When Au<sub>2</sub>AgIn [I4/mmm] is calculated with PET-OMat-S (machine-learned potential), the formation enthalpy is -0.1 eV atom⁻¹.
When Ti2SiN [R3m] is calculated with DFT (PBEsol), the formation enthalpy is -1.3 eV atom⁻¹.